{"formula": "GeSbTe3", "case": "P substituting for Sb in a sheet, 1 in 8", "xc": "v2-sregTM", "work function [eV]": 4.95}
{"formula": "kotulskite (PdTe)", "case": "I_Te, 1 in 16", "xc": "WC", "density of states within about 0.4 eV of the Fermi level [states/eV per atom]": 0.524}
{"formula": "NaAlSe2", "sg": "I-42d", "case": "neutral Al_Na, 32-atom cell", "xc": "HSE06", "calculated widest gap near the Fermi level [eV]": 1.730, "calculated gap between filled and empty levels [eV]": 1.730}
{"formula": "Hg4Sr3ZnO8", "sg": "R-3m", "xc": "MACE-MPA-0+D3(BJ) (machine-learned potential)", "formation energy [eV/atom]": -1.58}
{"formula": "Ca5Ag4Zn", "case": "(101)-oriented film, about 7 Å thick ({510} on the underlying cubic axes), with Cu for the outermost Ag", "xc": "r²SCAN", "density of states within about 0.2 eV of the Fermi level [states/eV per atom]": 0.580}
{"formula": "(1 0 0)-oriented YRuO3 surface", "sg": "Pnma", "case": "5.8 Å film", "xc": "HSE06", "largest spin moment on one atom [μB]": 0.666}
{"formula": "ε-Cu3Sn", "sg": "Pmmn", "case": "(001) surface, 9.6 Å film", "xc": "HSEsol", "density of states within about 0.2 eV of the Fermi level [states/eV per atom]": 0.271}
{"formula": "Zn2InAl3O8", "sg": "R-3m", "case": "Cd_In, 1 in 4", "xc": "LDA", "calculated widest gap near the Fermi level [eV]": 2.264, "calculated gap between filled and empty levels [eV]": 0.000}
{"formula": "Cr2Co3Ni3", "sg": "Fmmm", "xc": "GGA-PBEsol", "remark": "doubtful", "Poisson's ratio (Hill average)": 0.249, "longitudinal speed of sound in a polycrystal [km/s]": 6.781, "transverse speed of sound in a polycrystal [km/s]": 3.919, "elastic Debye temperature [K]": 591.7}
{"formula": "PtGeTe", "sg": "P213", "case": "neutral Va_Te, 24-atom cell, from the pure elements", "xc": "GGA-PBEsol", "formation energy [eV]": 2.55}
{"formula": "Sc8C5", "sg": "C2/m", "case": "neutral Va_C (site 1 of 3), 26-atom cell", "xc": "r²SCAN+D3(BJ)-ATM", "density of states within about 0.4 eV of the Fermi level [states/eV per atom]": 0.634}
{"formula": "Cd2HgSeTe2", "sg": "I-4m2", "xc": "r²SCANh", "calculated band gap [eV]": 0.81}